First-principles data

| formula | system | method | remark | result |
|---|---|---|---|---|
| SiO2 (amorphous, Si:OH = 6:1, model formula Si36O75H6) | one H2 molecule, at one cell's bottleneck, in a ring of 9 Si and 9 O atoms, centred 1.75 Å from the nearest atom of the undisturbed glass, closest contact H to H 2.06 Å, at the transition state | r2SCAN+rVV10 | the glass is a bond-switching model | highest harmonic vibrational wavenumber of the guest in the rigid glass 4440 cm^-1; guest harm. vib. freq. (2nd highest, glass fixed) 670 cm^-1; 3rd highest harmonic frequency of the guest (host atoms fixed) 560 cm^-1; 4th highest harmonic normal-mode frequency of the gas species with the glass network fixed 490 cm^-1; 5th highest harmonic normal-mode frequency of the gas species with the glass network fixed 390 cm^-1 |
| cyclo-CH2CH2CH2CHCH adsorbed on the Co/Si-terminated CoSi2(110) surface | - | r2SCAN+rVV10//rev-vdW-DF2 | the same calculation in rev-vdW-DF2 missed its lab check on binding energies | adsorption free energy in the harmonic approximation at 200 °C and 10 Pa -0.16 eV; adsorption free energy in the harmonic approximation at 300 °C and 10 Pa 0.12 eV; adsorption free energy in the harmonic approximation at 400 °C and 10 Pa 0.40 eV |
| gas-phase reaction Rh(MeCp)(CO)2 + NH3 → Rh(NH2)(CO)2 + MeCpH | - | r2SCAN-D4//PBE0-D3(BJ) | not checked against measurements; the saddle lies below the separated products; the barrier from the reactants' complex may be much higher | ΔH^‡ at 298 K for one step, referenced to isolated reactants 102.7 kJ/mol |
| the reaction 3 IrCl(CO)3(g) + 13/2 SiH3N(CH3)2(g) → Ir3Si5(s) + 13/2 CH3NCH2(g) + 3/2 SiCl2(g) + 9 CO(g) + 13 H2(g) | - | RPBE//rev-vdW-DF2 | this method missed its lab check, putting depositions too far uphill | reaction energy (electronic) 8.88 eV; Gibbs reaction energy at 200 °C, all gases at 1 bar each -5.48 eV; Gibbs reaction energy at 300 °C, all gases at 1 bar each -8.04 eV; Gibbs reaction energy at 400 °C, all gases at 1 bar each -10.61 eV |
| IrF6 adsorbed on Al/Ir-terminated IrAl(110) | - | rev-vdW-DF2 | this method missed its lab check; the surface itself rearranges; some starts fell apart, so it may be short-lived | E_ad (negative = bound) -4.20 eV; formation energy with Ir(s), HF(g) and H2(g) as reference states 1.79 eV |
| MoSi2 (moly disilicide) | [1-10] step on the (110) surface, C11b structure, unreconstructed, one layer high, from the vicinal (1 1 -1) surface with terraces 7.8 Å wide, second lowest-energy edge termination in PBEsol at midway chemical potentials, whose least coordinated atom is Si with 5 neighbours, stoichiometric, mean over the Si atoms with 8 neighbours within 3.13 Å | DFT (PBEsol) | - | displacement u_⊥ from the bulk lattice site (normal to the vicinal plane, positive outwards) -0.05 angstrom; average bond length change relative to bulk -0.9 % |
| Ga-doped m-Hf0.5Zr0.5O2 (P21/c), 6.25 cat% Ga, with 1.56% compensating O vacancies | epitaxially strained to the (001) plane of the polar phase at +2% biaxial strain, in its own lowest-energy orientation, single Hf15Zr15Ga2O63 SQS | DFT (PBEsol) | not checked against measurements | ε_r^S (static, mean) 19.3; ε_r,⊥ (static, clamped), long axis and twofold axis in the film's plane 21.6; direction-averaged optical permittivity 5.05; smallest principal component of the clamped static dielectric tensor 16.4; middle principal static relative permittivity at fixed strain 19.6; highest principal static relative permittivity at constant strain 21.7 |
| bare Ru(0001) | butylamine adsorbed, 1.01 nm² cell | transition-state theory on rev-vdW-DF2//r2SCAN+rVV10 | this method missed its lab check on desorption | Arrhenius E_des for intact molecular desorption at 250 °C 1.54 eV; log10 of the rate constant for non-dissociative desorption in s⁻¹ at 150 °C -0.2; log10 of the rate constant for non-dissociative desorption in s⁻¹ at 250 °C 3.3; log10 of the rate constant for non-dissociative desorption in s⁻¹ at 350 °C 5.7; log10 of the rate constant for non-dissociative desorption in s⁻¹ at 450 °C 7.4 |
| HfO2 in the tetragonal P42/nmc phase with 6.25% silicon substitution on the cation sublattice | epitaxially strained to the (001) plane of the polar phase at +2% biaxial strain, in its own lowest-energy orientation, single Hf30Si2O64 SQS | DFT (PBEsol) | the same calculation in r2SCAN+rVV10 missed its lab check; the tetragonal cell is distorted, and is tetragonal only on average | excess energy over the monoclinic thin film 54.1 meV per formula unit |
| amorphous InGaZnO4 of low density (5.24 g/cm³) | O atom (bonded to 2 In and 1 Zn; 3.95 Å from the defect) at an O vacancy holding two H (charge +2; as one H on metal and a hydroxyl; the missing O was bonded to 2 Ga and 1 Zn; nearest metals Ga at 1.7 Å, Ga at 1.9 Å, In at 4.0 Å, Ga at 4.0 Å and Zn at 4.2 Å) | DFT (r2SCAN) | not checked against measurements; a learned potential made the glass; without the cell's charged background, about 0.2 eV higher per unit of positive charge; with the core hole its sign may differ | initial-state O 1s binding energy relative to the average for oxygen in the defect-free film -0.19 eV; initial-state O 1s core-level binding energy shift relative to the same atom in the defect-free structure 0.03 eV |
| Si on Ga's site with added H near the interface of amorphous Al2O3 on amorphous InGa3Zn2O8 | 2.0 Å into the amorphous InGa3Zn2O8 from interface 1 | hybrid DFT (HSE06) | one site in one model; shallow levels aren't counted; the passivant doesn't stay bonded at the defect; its depth differs with its charge | only stable charge state within the gap of amorphous InGa3Zn2O8 2 e |
| gaseous SiH(nPr) | name: hydrido(propyl)silicon | ωB97M-V//ωB97X-D3(BJ) | not checked against measurements | adiabatic ionization energy (AIE) 7.87 eV |